Calculated properties

When LuSc2Co3C6 (space group C2, #5) is calculated with N12, the volume is 10.4 Å³/atom.
We ran DFT (LDA) on CsAlS2 (space group C2/c, #15) and found that its hole mass (harmonic mean over directions) is 1.780 m_e.
When Zr8AsP3 (space group I4mm, #107) is calculated with DFT (LDA) (remark: doubtful: it includes the strain energy of another functional's geometry), the energy of mixing from Zr2As and Zr2P in the P4/nmm structure is 3.972 meV/atom.
We ran DFT (LDA) on NbRuCuAl (space group F-43m, #216) and found that its lowest optical phonon at the zone centre (negative if imaginary) is 128.1 cm⁻¹.
When Ta3MoC4 (space group Pmmm, #47) is calculated with DFT-PBEsol (remark: without LO-TO splitting), the top optical phonon is 692 cm-1.
When Ba2SrMgS4 (space group P2/m, #10) is calculated with DFT-r2SCAN (remark: without LO-TO splitting), the top optical phonon is 270 cm-1.
We ran DFT-HSE06 on Zr3As4 (space group I-43d, #220) and found that its energy of formation is -1.10 eV/atom.
We ran DFT-r2SCAN on scandium tantalate (ScTaO4) (space group P21/c, #14) and found that its volume is 11.9 Å³/atom.
We ran PET-MAD-S 1.6 (machine-learned potential) on Ga3AlNSb3 (space group Pm, #6) and found that its shear modulus (Hill average) is 30.05 GPa, its Young's modulus (Hill average) is 77.63 GPa, its highest zone-centre vibration of the computed cell is 517.7 cm⁻¹, its Poisson's ratio (Hill average) is 0.291, its longitudinal speed of sound in a polycrystal is 4.314 km/s and its transverse speed of sound in a polycrystal is 2.341 km/s.
When HfAgGa (space group P-6m2, #187) (cell parameters taken from HfPdGa) is calculated with DFT-r2SCAN, the density of states within about 0.2 eV of the Fermi level is 0.483 states/eV per atom and the mean Fermi velocity is 5.030 10⁵ m/s.
We ran DFT-HSE06 on La3CuSnSe7 (space group P63, #173) (biaxially strained by -1.2% in the (0001) plane) and found that its calculated smallest direct gap is 2.166 eV.
When NbNiAg (space group P63/mmc, #194) is calculated with r2SCAN-L, the density of states within about 0.2 eV of the Fermi level is 0.922 states/eV per atom.
We ran rVV10 on Ga2IBr3 (space group Cm) and found that its energy of formation is -0.92 eV/atom.
When K3Sc3SeS2Te3 (space group Cm, #8) is calculated with DFT-PBEsol (remark: doubtful), the mean electronic relative permittivity is 8.014 and the long-wavelength refractive index (mean over directions) is 2.831.
When Au2InGaSeTe3 (space group P1, #1) (pressure: 6 GPa) is calculated with DFT-PBEsol, the lowest optical phonon at the zone centre (negative if imaginary) is 25.80 cm⁻¹.
We ran r2SCAN+SOC on ZrTaAlC (space group P63mc, #186) and found that its energy of formation is -0.71 eV/atom.